{"compound": "gaseous BiI3⁺", "system": "doublet, rearranged, cation of: bismuth triiodide", "method": "ωB97X-D3(BJ)", "closest Bi-I distance [Å]": 2.672}
{"compound": "surface reaction Mo(CH2CHCHCH2)2_ads → Mo(CH2CHCHCH2)_ads + CH2CHCHCH2_ads over Mo(110)", "method": "rev-vdW-DF2", "remark": "the barrier may be too low, as DFT didn't follow the whole path; the barrier may be far too high, as the path may not begin at the reactant's lowest pose", "Mo–C distance in the transition state, breaking bond [Å]": 3.00, "modulus of the imaginary harmonic frequency of the transition structure on a rigid slab [cm-1]": 39, "total net Bader charge of the adsorbed species in the TS geometry [e]": -1.87, "ΔZPE‡ (forward) [eV]": 0.00}
{"compound": "the reaction Rh(CH3)F5* → RhF5* + CH3* on Al/Rh-terminated RhAl(110)", "method": "harmonic transition-state theory on r²SCAN+rVV10//rev-vdW-DF2", "remark": "the same calculation in rev-vdW-DF2 missed its lab check on barriers; the barrier may be far too high, as the path may not begin at the reactant's lowest pose; only an estimate, as no saddle converged", "log10(kf/s⁻¹) at 200 °C": 9.5, "log10(kf/s⁻¹) at 300 °C": 10.0, "log10(kf/s⁻¹) at 400 °C": 10.3, "log10 of the reverse reaction rate per site in s⁻¹ at unit coverages and 300 °C": -4.0}
{"compound": "amorphous SiO2 with 4.1 OH per nm²", "system": "reaction W(CO)6 → W(CO)5* + CO at a full inhibitor layer of (dimethylamino)trimethylsilane (bound by SiMe3(NMe2) + H* → SiC3H9* + C2H7N; 2.8 per nm²), 1.45 nm² cell, gas at 10 Pa", "method": "transition-state theory on r²SCAN+rVV10", "remark": "not checked against measurements; an unconfirmed saddle; one patch of a glass that a learned potential made; the slab has a lower form; with estimated vibrations", "log10 of the site-normalised net rate (s⁻¹) at 150 °C, parallel reactions not considered": -21.0, "log10 of the site-normalised net rate (s⁻¹) at 250 °C, parallel reactions not considered": -17.1, "log10 of the site-normalised net rate (s⁻¹) at 350 °C, parallel reactions not considered": -14.5}
{"compound": "a-InGaZnO4 (low density, 5.53 g/cc)", "system": "In atom (bonded to 6 O; to 5 O without the defect; 3.63 Å from the defect) at an O vacancy (charge 0; the missing O was bonded to 1 In, 2 Ga and 1 Zn; nearest metals Ga at 1.7 Å, Zn at 1.8 Å, In at 2.4 Å, Ga at 2.5 Å and Ga at 3.4 Å)", "method": "HSE06 on r²SCAN geometries", "remark": "such values missed their lab check, which had only other elements; a learned potential made the glass", "¹¹⁵In C_Q [MHz]": 203}
{"compound": "polar orthorhombic (Pca21) ZrO2 with Nd on 6.25% of the cation sites and compensating vacancies on 1.56% of the O sites", "system": "(001) film at +2% biaxial strain, one quasi-random Zr30Nd2O63 cell, single domain, axis 1 the long one and 3 along the polarization as counted from fluorite", "method": "GGA-PBEsol", "remark": "not checked against measurements", "effective d33 of a film clamped by its substrate, along the film normal [pm/V]": -6.89}
{"compound": "atomic H adsorbed on hydroxylated β-Ga2O3(010), with 5.8 terminal OH and 5.8 bridging OH per nm²", "system": "coverage 0.73 per nm²", "method": "RPBE-D3//r²SCAN+rVV10", "remark": "not checked against measurements; a self-trapped state could be lower; the gap nearly closes, so it's sensitive to the cell and method", "electronic adsorption energy ΔE_ads, exothermic negative [eV]": -1.64, "E_ads (vs. ½ H2) [eV]": 0.65}
{"compound": "polar orthorhombic (Pca21) Hf0.5Zr0.5O2 with Mg on 3.12% of the cation sites and compensating vacancies on 1.56% of the O sites", "system": "(001) film, +1% biaxial strain, one Zr16Hf15MgO63 SQS", "method": "r²SCAN+rVV10", "remark": "not checked against measurements", "average clamped static dielectric constant": 23.8, "through-thickness static dielectric constant at fixed strain": 25.2, "direction-averaged optical permittivity": 4.82, "clamped static relative permittivity along a (long axis)": 20.4, "static dielectric constant along b at fixed strain": 25.8, "static relative permittivity εr along the polar c-axis at constant strain": 25.2}
{"compound": "a-InZnO (In:Zn = 2:1)", "system": "O atom (bonded to 2 In and 2 Zn; 3.05 Å from the defect) at an O vacancy holding one H (charge +1; as H on metal; the missing O was bonded to 2 In and 2 Zn; nearest metals In at 2.1 Å, Zn at 2.2 Å, Zn at 2.6 Å, In at 2.6 Å and Zn at 3.3 Å)", "method": "r²SCAN", "remark": "such values missed their lab check; a learned potential made the glass", "¹⁷O quadrupole coupling C_Q (eQV_zz/h) [MHz]": 2.65, "quadrupole asymmetry parameter η": 0.09}
{"compound": "substitutional defect (CO)_Se in an unsupported 2H-MoSe2 monolayer", "method": "HSE", "remark": "the defect holds the carrier little better than the perfect sheet does; such values missed their lab check", "ε(1-/2-) − Ev [eV]": 2.33, "Ec − ε(1-/2-) [eV]": -0.35, "Fermi-level position of the -1/-2 charge-state transition, with the vacuum level as zero [eV]": -3.39}
{"compound": "elementary step Ti(CH3CH(CH2)CH3)F3* → Ti(CH3C(CH2)CH3)F3* + H* over Al3Ti(110) with Al termination", "method": "harmonic transition-state theory on optB88-vdW//rev-vdW-DF2", "remark": "the same calculation in rev-vdW-DF2 missed its lab check on barriers; the barrier may be too low, as DFT didn't follow the whole path", "log10(kf/s⁻¹) at 200 °C": 8.3, "log10(kf/s⁻¹) at 300 °C": 9.1, "log10(kf/s⁻¹) at 400 °C": 9.7, "log10 of the reverse reaction rate per site in s⁻¹ at unit coverages and 300 °C": 12.8}
{"compound": "free-standing monolayer 1H-TaS2 with two S vacancies, one in each face and as close as they can be", "system": "periodic sheet model, 46 atoms per supercell", "method": "rev-vdW-DF2", "work function [eV]": 5.96}